Calculated properties

Within LAK on r²SCAN geometries, an In atom (bonded to 6 O; 3.72 Å from the defect) at interstitial H (charge -1; as a hydroxyl; nearest metals Ga at 2.4 Å, Zn at 2.5 Å, Ga at 2.8 Å, Ga at 2.9 Å and In at 3.0 Å) in amorphous In-Ga-Zn-O (In:Ga:Zn = 4:2:3) (remark: such values missed their lab check, which had only other elements; a learned potential made the glass; it may ionize in a larger cell; metals trap two of the electrons, and in HSE06 such forms are almost never as stable as charge +1; includes a lasting rearrangement of the glass) is found to have a C_Q(¹¹⁵In) of 153 MHz.
A Zn atom (bonded to 4 O at 1.97 to 1.98 Å) in amorphous In-Zn-O with In:Zn = 1:3 (quenched structure 1, no defects) was studied in r²SCAN with semicore states (remark: such values missed their lab check; a learned potential made the glass), where its C_Q(⁶⁷Zn) equals 20.0 MHz.
The band of the bend of SiH bonded to three Si (6 modes per cell) at the reacting site after the step SiH2Cl2(g) → SiHCl2* + H* (at two neighbouring top atoms (bare Si and bare Si)) on Si(111) covered with hydrogen except at the reacting site (1.2 nm² surface cell) was studied in rev-vdW-DF2 (remark: not checked against measurements; the product may have lower forms), where its IR band intensity per simulation cell (electric field along the surface normal) equals 0.1 km/mol.
Within r²SCAN ΔSCF, a Ga atom (neighbours O at 1.89, 1.90, 1.98 and 2.08 Å; H at 1.69 Å; nearest metal Ga at 3.09 Å; 1.69 Å from the defect) at an O vacancy holding two H (charge +2; as one H on metal and a hydroxyl; the missing O was bonded to 1 In and 2 Ga; nearest metals Ga at 1.9 Å, Ga at 2.1 Å, In at 2.3 Å, Zn at 2.9 Å and Zn at 3.1 Å) in am-InGaZnO4 (remark: not checked against measurements; a learned potential made the glass; includes a lasting rearrangement of the glass; without the cell's charged background, about 0.2 eV higher per unit of positive charge) is found to have a gallium 2p core-level binding energy minus its mean value in the film without defects of 0.35 eV.
Within PBE0-D3(BJ)//ωB97X-D3(BJ), gaseous La(iPrCp)2 (name: bis(isopropylcyclopentadienyl)lanthanum) (remark: not checked against measurements) is found to have a first vertical ionization energy of 4.42 eV and an adiabatic ionisation energy to the rearranged cation of 4.14 eV.
Within optB88-vdW//rev-vdW-DF2, the reaction Ti(CH3CH(CH3)O)(NH2)* → Ti(CH3CH(CH3)OH)(NH)* on N/Ti-terminated TiN(100) (remark: the same calculation in rev-vdW-DF2 missed its lab check) is found to have an E_a from the adsorbed reactant of 2.51 eV.
Within PBEsol on r²SCAN+rVV10 geometries, a rutile cell of 8 TiO2 formula units in which 1 Er and 1 Ta occupy Ti sites (energetically most favorable arrangement found, stress-free monoclinic cell (Cm), referred to ideal rutile axes with a ≤ b) (remark: not checked against measurements) is found to have an average a-axis dynamical effective charge of tantalum of 6.95 e, an average Ta Born charge Z* parallel to b of 6.95 e, a Born effective charge along c averaged over all Ta ions of 8.51 e, an average a-axis dynamical effective charge of oxygen of -2.87 e, an average O Born charge Z* parallel to b of -2.87 e and a Born effective charge along c averaged over all O ions of -3.44 e.
Within r²SCAN ΔSCF, Ge on N's site in β-Si3N4 (P63/m) (charge -1, on the N site with 3 Si at 1.73 to 1.74 Å, atom: Ge with 3 Si at 2.16 to 2.21 Å, part of the defect) (remark: such values missed their lab check) is found to have a Ge 2p core-level binding energy shift relative to substitutional Ge on the Si site in charge state 0 of -4.39 eV, a Ge 2p initial-state CLS vs. Ge_Si (q = 0) of -3.52 eV and a final-state contribution to the Ge 2p core-level shift relative to Ge on the Si site in charge state 0 of -0.87 eV.
Within r²SCAN+rVV10, the ligand transfer F* + Hhfac → hfac* + HF, which hands hfac to a top Hf atom (originally bonded to 6 F) on (100) surface of HfF4 (1.52 nm² supercell) is found to have an atomic charge of the reacting Hf atom at the transition state from Bader analysis of 2.93 e, an atomic charge of the reacting F atom at the transition state from Bader analysis of -0.72 e and an atomic charge of the reacting H atom at the transition state from Bader analysis of 0.69 e.
A nickel-on-zinc substitution (Ni_Zn) in zincite (ZnO) (lowest-energy structure taken separately for each charge) was studied in HSE06 (remark: a doubtful electronic state; not checked against measurements), where its ΔE_f (q = 0) at a hydrostatic volume change ΔV/V_0 = -1.5% equals -3 meV, its ΔE_f (q = 0) at a hydrostatic volume change ΔV/V_0 = +1.5% equals 2 meV, its change in defect formation energy at +2% biaxial strain in the (001) plane for charge state 0 equals -32 meV, its change in defect formation energy at -1% strain under uniaxial stress along [100] for charge state 0, most favorable orientation equals -7 meV and its change in defect formation energy at +1% strain under uniaxial stress along [100] for charge state 0, most favorable orientation equals -17 meV.
Within r2SCAN, an O atom (neighbours Ga at 1.83 Å (which has 4 O), Zn at 2.05 Å (5 O), Zn at 2.06 Å (4 O), In at 2.20 Å (6 O); 3.7 Å from the defect) at an O vacancy holding one H (charge +1; as H on metal; the missing O was bonded to 2 In, 1 Ga and 1 Zn; nearest metals In at 1.8 Å, Zn at 2.2 Å, Ga at 2.2 Å, In at 2.5 Å and Zn at 3.4 Å) in amorphous In-Ga-Zn-O (In:Ga:Zn = 1:3:6) (remark: such values missed their lab check; a learned potential made the glass; includes a lasting rearrangement of the glass) is found to have an oxygen-17 quadrupolar coupling C_Q of -3.34 MHz and a η_Q of 0.59.
Within ωB97M-V//ωB97X-D3(BJ), the gas-phase dissociative ionization e⁻ + NHSiMe3 → (CH3)3SiN + H⁺ + 2 e⁻ (parent molecule: trimethylsilylaminyl radical) (remark: not checked against measurements) is found to have a 0 K thermochemical threshold energy of 17.52 eV.
Within rev-vdW-DF2, gaseous Zr(C13H15)(C7H7) (C13H15 has SMILES CC(C)(C)[c-]1ccc2ccccc21, C7H7 has SMILES C1=CC=C[CH-]C=C1) (from the crystal with space group P21/c, 4 formula units per primitive cell) is found to have a net dipole moment of 2.32 D and a d_avg(Zr–C) of 2.420 Å.
Within harmonic transition-state theory on optB88-vdW//rev-vdW-DF2, the surface reaction Zn(C2H5)Cl_ads → Zn(C2H5)_ads + Cl_ads on single-crystal W(110) (remark: the same calculation in rev-vdW-DF2 missed its lab check on barriers; no saddle, as the path falls straight to the products; a reactant or product has no intact minimum) is found to have a log10 of the backward rate constant in site⁻¹ s⁻¹ at 300 °C and unit coverages of 3.5.
the gas-phase dissociation nPrCOOH⁺ (rearranged) → CH2C(O)OH + C2H5⁺ (parent molecule: butyric acid) was studied in ωB97M-V//ωB97X-D3(BJ) (remark: not checked against measurements), where its fragmentation energy at 0 K equals 2.29 eV.
B on Si's site next to interstitial Cu in α-quartz SiO2 (P3221) (charge -1, spin 1/2, about C2 symmetry, nucleus: O with 1 B at 1.51 Å, 1 Si at 1.61 Å and 1 Cu at 2.07 Å, 2.07 Å from the atom with the most spin, mean of 2 alike) was studied in r²SCAN on HSE06 geometries (remark: this charge is never the stable one), where its eQV_zz/h at the ¹⁷O nucleus equals -5.43 MHz and its local spin population from Voronoi analysis equals 0.016 electrons.
Within r²SCAN+rVV10, a free-standing (100) slab of polar orthorhombic (Pca21) ZrO2 with 6 cation layers (c-axis polarization, substitution of 2 Cl for one O on both sides of the slab (1 per side, cell area 26 Å²)) (remark: not checked against measurements) is found to have an expansion (+) or contraction (−) of the 1–2 cation layer spacing relative to bulk (numbering starts at the outermost layer, both faces averaged) of -5.3 %, an expansion (+) or contraction (−) of the 2–3 cation layer spacing relative to bulk (numbering starts at the outermost layer, both faces averaged) of -0.7 % and an expansion (+) or contraction (−) of the 3–4 cation layer spacing relative to bulk (numbering starts at the outermost layer, both faces averaged) of -0.3 %.
Within PBE0-D3(BJ)//ωB97X-D3(BJ), the gas-phase ion-pair formation e⁻ + Mn(CO)4 → Mn(CO)3⁻ + CO⁺ + e⁻ (remark: not checked against measurements; the double hybrid and the other functionals disagree; a ground state's spin is unsure) is found to have a 0 K thermochemical threshold energy of 13.91 eV.
lone copper adatom on suspended monolayer graphene with a subnanometre pore of one missing C6 ring, its 6 rim atoms replaced by oxygen was studied in RPBE on r²SCAN+rVV10 geometries (remark: not checked against measurements), where its permeation barrier across the sheet, referenced to the landing site equals 0.46 eV.
The reaction Zr* + 4 F* + 3 Zn(C2H5)2(g) → Zr vacancy + ZrF(C2H5)3(g) + 3 ZnF(C2H5)(g) at a top Zr atom (originally bonded to 6 F) on beta-ZrF4 (100) (1.54 nm² supercell) was studied in ωB97M-V//r²SCAN+rVV10 (remark: r2SCAN+rVV10 missed its lab check on which materials etch), where its total reaction energy per atom removed equals 7.22 eV.
an O vacancy with added N near the interface of amorphous Al2O3 on amorphous InGaZnO4 (0.4 Å into the amorphous Al2O3 from interface 2) was studied in HISS (remark: one site in one model; a metastable level in HSE06; includes a wider rearrangement of the stack; an unsure charge correction; the same calculation in HSE06 missed its lab check), where its ε(+4/+3) − E_VBM, a-InGaZnO4 equals 2.78 eV.
A phosphorus-on-oxygen substitution (P_O) in monoclinic HfO2 (P21/c) (O site with Hf coordination number 3 and average bond distance 2.08 Å, supercell moment 0 μB for charge +5, 1 μB for charge +4, metastable atomic arrangement for charge +4) was studied in HSE06 (remark: it has rearranged away from the named sites; one charge is never the lowest (negative U); such barriers missed their lab check, and real ones can be far lower), where its classical thermal barrier for electron capture from the 1D configuration-coordinate model, starting charge state +5 equals 1.00 eV and its E_b (Marcus), electron capture, q = +5 equals 0.08 eV.
Within r²SCAN-D4//ωB97X-D3(BJ), the reaction FeI(CO)4(g) + e⁻ → Fe(CO)4⁻(g) + I(g) (remark: not checked against measurements) is found to have a 0 K thermochemical threshold energy of -0.40 eV.
Substitutional nickel (Ni_C) in C (Fd-3m) (net charge: +1, unpaired electrons: 1, free-carrier scattering omitted) was studied in HSE06 (partly with r²SCAN force constants) + T-matrix and Boltzmann transport (remark: the same calculation in r2SCAN missed its lab check on dopants that give free carriers; leaves out scattering by the defect's spin or reorientation; rough, as its spin state depends on the k-points; rough, as a distortion around the defect is nearly unstable), where its κ_lat(300 K) at a defect concentration of 1×10¹⁷ cm⁻³ equals 2550 W/m·K, its lattice thermal conductivity (LTC) with 1 × 10^18 defects/cm^3 at T = 300 K equals 2230 W/m·K, its phonon thermal conductivity at 300 K and a defect density of 1 × 10¹⁹ cm⁻³ equals 1280 W/m·K, its 300 K lattice thermal conductivity at a defect density of 1E20 cm-3 equals 318 W/m·K and its lattice thermal conductivity (LTC) with 1 × 10^21 defects/cm^3 at T = 300 K equals 47.5 W/m·K.